DFT-LDA predicts that a sheet of Bi3SbTe6 has an electron affinity of 4.59 eV.

r²SCAN gives an isolated sheet of PbZrBr6 (biaxially strained in plane by +3%) an electron affinity of 4.28 eV.

GGA-PBEsol predicts that an isolated sheet of TaNbSe2S2I4 (in-plane uniaxial ε = +3%, ⊥ shortest lattice translation, other dimensions kept constant) has an electron affinity of 3.76 eV.

DFT-LDA predicts that an isolated sheet of tin monoxide (SnO) has an electron affinity of 3.21 eV.

GGA-PBEsol gives a sheet of GaTe an electron affinity of 3.82 eV.

DFT-LDA gives an isolated sheet of thallium iodide (TlI) (biaxially strained in plane by +1%) an electron affinity of 2.90 eV.

r²SCAN gives an isolated sheet of WMoTe4 (biaxially strained in plane by +0.8%) an electron affinity of 3.95 eV.

GGA-PBE gives an isolated sheet of AgP2BiSe6 (biaxially strained in plane by -3%) (remark: doubtful) an electron affinity of 4.05 eV.

HSE03 gives an isolated sheet of cobalt chloride (CoCl2) (uniaxially strained by +0.75% along a shortest lattice vector) an electron affinity of 4.08 eV.

HSE06@PBE gives a sheet of Ca2ZnCl6 an electron affinity of 3.21 eV.

r²SCAN predicts that an isolated sheet of WSSe (uniaxially strained by +4% along a shortest lattice vector) has an electron affinity of 4.07 eV.

GGA-PBE gives a sheet of HfSSe an electron affinity of 4.98 eV.

MS2 predicts that an isolated sheet of Mo4Se7S (biaxially strained in plane by -1%) (remark: doubtful) has an electron affinity of 3.75 eV.

PBE+D4 predicts that a sheet of Bi4O3Te3 has an electron affinity of 4.67 eV.

revPBE predicts that an isolated sheet of BePS3 has an electron affinity of 3.72 eV.

HSE gives a sheet of GeS an electron affinity of 3.07 eV.